Simulation summary

HISS predicts that a pair made of substitutional barium on the hafnium site and a vacancy on the oxygen sublattice (Ba(Hf)–V(O)) in baddeleyite-type HfO2 (on the O site with 3 Hf neighbours at a mean 2.08 Å, net spin 0 μB at charge +2 and 1 μB at charge +1) (remark: one charge is never the lowest (negative U); one vibration describes it poorly; such values missed their lab check) has an effective phonon energy (charge +2, along the +2/+1 configuration coordinate) of 61 meV, a Huang Rhys factor (charge +1, from the geometry of charge +2) of 140 and an effective phonon energy (charge +1, along the +2/+1 configuration coordinate) of 31 meV.

DD-PBE0 on HSE06 geometries gives a pair made of substitutional fluorine on the oxygen site and substitutional lanthanum on the zirconium site (F(O)–La(Zr)) in ZrSiO4 in #141 (charge -1, spin 1/2, about Cs symmetry, nucleus: Zr with 7 O at 2.14 to 2.35 Å and 1 F at 2.38 Å, with the most spin) (remark: not checked against measurements; this charge is never the stable one) a quadrupole coupling eQVzz/h of ⁹¹Zr of -49.0 MHz.

DFT-PBEsol predicts that the band of the wag of CH2 bonded to C and Ru (2 modes per cell) at the reacting site after the step Ru(dmbd)(CO)3 → Ru(dmbd)(CO)2* + CO* (dmbd = 2,3-dimethylbutadiene) on clean (110) surface of tungsten (1.1 nm² cell) (remark: not checked against measurements; the product may have lower forms) has an infrared intensity (per cell, field normal to the surface) of 0.1 km/mol.

RPBE//rev-vdW-DF2 predicts that *CH3CCH → *CH2CCH + *H over Rh(100) (remark: not checked against measurements) has a reaction energy (each species adsorbed separately) of 0.20 eV.

TASK on r2SCAN geometries gives Li-doped ZnTe (F-43m, 5.6×10²⁰ cm⁻³, 3.12% of Zn sites substituted) (periodic array of neutral dopants, at the undoped r2SCAN+rVV10 lattice, no spin-orbit coupling) (remark: the same calculation in HSE06 missed its lab check) a calculated change in the band gap on doping (between the host-like band edges) of 0.015 eV.

r2SCAN + T-matrix and Boltzmann transport predicts that substitutional sulfur on the antimony site (S(Sb)) in GaSb (charge +1, no free-carrier scattering) (remark: this method missed its lab check on dopants that give free carriers; the defect's scattering is probably a little low) has a threshold defect concentration (lowering the lattice thermal conductivity at 300 K by 10%) of 2.4e+19 cm⁻³ and a threshold defect concentration (lowering the lattice thermal conductivity at 300 K by 50%) of 3.1e+20 cm⁻³.

PBEsol on HSE06 geometries gives a pair made of substitutional chlorine on the oxygen site and substitutional magnesium on the aluminum site (Cl(O)–Mg(Al)) in alpha-Al2O3 in #167 (charge +1, spin 1/2, about C1 symmetry, nucleus: Al with 5 O at 1.77 to 2.02 Å and 1 Cl at 2.26 Å, 2.02 Å from the atom with the most spin) (remark: this charge is never the stable one) a net spin on the atom (in its Voronoi cell) of -0.003 electrons.

DFT (r2SCAN) predicts that substitutional strontium on the hafnium site (Sr(Hf)) in HfZrO4 in #7 (polar orthorhombic phase, Hf and Zr in alternate (001) planes, charge 0) has a Bader charge of O (one atom 3.4 Å from the defect's centre) of -1.31 e, a Bader charge of O (one atom 3.5 Å from the defect's centre) of -1.32 e, a Bader charge of Zr (mean over 4 atoms 3.6 Å from the defect's centre) of 2.67 e, a Bader charge of Hf (one atom 3.6 Å from the defect's centre) of 2.66 e, a Bader charge of Hf (one atom 3.7 Å from the defect's centre) of 2.63 e and a Bader charge of O (one atom 4.1 Å from the defect's centre) of -0.75 e.